First-principles data

| formula | case | method | remark | out-of-plane IR intensity per cell [km/mol] |
|---|---|---|---|---|
| clean Si(111)-2×2 with adatoms | band of the antisymmetric Si-H stretch of SiH3 bonded to Si (one mode per cell) at the reacting site after the step Si2H6(g) → Si2H5* + H* (at an adatom and the nearest rest atom (bare Si and bare Si)), 1.5 nm² cell | r2SCAN+rVV10 | not checked against measurements; this method's intensities are noisy on Si and Ge, and weak ones by twofold or more; the product may have lower forms | 45 |
| a-SiO2 (4.1 OH/nm²) | band of the bend of OH bonded to Si (mixed with the Si-O stretch of OH bonded to Si; motion of the slab's own bonds; the higher in wavenumber of 2 such; one mode per cell) at the reacting site after the step O-H* + O-SiMe2(NMe2)* → (O)2SiMe2* + HNMe2 (earlier: SiMe2(NMe2)2 binds at O-H and loses NMe2 as HNMe2), 1.5 nm² cell | DFT-PBEsol | not checked against measurements; one small patch, and a learned potential made the glass; the product may have lower forms | 22 |